First-principles data

formula & symmetry & system & theory & net magnetic moment [μB per atom] & measured \\
\hline
Fe3PdPt3Ni5 & Pmmm & - & WC & 1.14 & - \\
Eu3Ni6Au2 & Im-3m & - & PBE+U & 1.89 & - \\
EuAl7Ge3 & R-3c & - & PBE+U & 0.65 & - \\
magnetite (Fe3O4) & Fd-3m & +2% uniaxial strain along [001], other dimensions held & DFT (LDA) & 0.57 & unstrained Fe3O4 (inverse spinel, Fd-3m): saturation moment per atom 0.58 μB (saturation at absolute zero) \\
Co2CuAl & P3m1 & - & LAK & 0.90 & - \\
MgMnF4 & Cmmm & - & DFT-PBE & 0.83 & - \\
iron(II) iodide & - & two-dimensional structure, uniaxially strained by -2% along a shortest lattice vector & DFT-PBEsol & 1.33 & - \\
Co2OTe & P3m1 & +2.4% [11-20] uniaxial strain & DFT-PBEsol & 0.65 & - \\
FeCo2NiB2 & Cm & [010]–[100] shear strain: +1.2% & DFT-PBEsol & 0.61 & - \\
IrCo & R-3m & - & revPBE & 0.00 & - \\
antiperovskite tetracobalt nitride & - & - & DFT-PBE & 1.25 & - \\
HfVO4 & P21 & - & DFT-PBEsol & 0.17 & - \\